{"compound": "Ag₂SiTe₃", "space_group": "Imm2", "method": "r²SCAN+rVV10", "absorptive part of the interband relative permittivity at 0.5 eV": 5.5, "absorptive part of the interband relative permittivity at 0.75 eV": 5.3, "absorptive part of the interband relative permittivity at 1 eV": 5.1, "absorptive part of the interband relative permittivity at 1.25 eV": 3.2, "absorptive part of the interband relative permittivity at 1.5 eV": 2.3, "absorptive part of the interband relative permittivity at 2 eV": 3.8}
{"compound": "Mg₄InBi", "space_group": "P4/mmm", "method": "r2SCAN", "absorptive part of the interband relative permittivity at 0.5 eV": 5.1, "absorptive part of the interband relative permittivity at 0.75 eV": 3.8, "absorptive part of the interband relative permittivity at 1 eV": 4.3, "absorptive part of the interband relative permittivity at 1.25 eV": 5.1, "absorptive part of the interband relative permittivity at 1.5 eV": 9.1, "absorptive part of the interband relative permittivity at 2 eV": 23}
{"compound": "TaVNiIr", "space_group": "Pmmm", "method": "r2SCAN", "absorptive part of the interband relative permittivity at 0.5 eV": 66, "absorptive part of the interband relative permittivity at 0.75 eV": 60, "absorptive part of the interband relative permittivity at 1 eV": 46, "absorptive part of the interband relative permittivity at 1.25 eV": 38, "absorptive part of the interband relative permittivity at 1.5 eV": 35, "absorptive part of the interband relative permittivity at 2 eV": 31}
{"compound": "TaNb15", "space_group": "Cmmm", "method": "r2SCAN", "absorptive part of the interband relative permittivity at 0.5 eV": 15, "absorptive part of the interband relative permittivity at 0.75 eV": 6.8, "absorptive part of the interband relative permittivity at 1 eV": 7.8, "absorptive part of the interband relative permittivity at 1.25 eV": 11, "absorptive part of the interband relative permittivity at 1.5 eV": 13, "absorptive part of the interband relative permittivity at 2 eV": 17}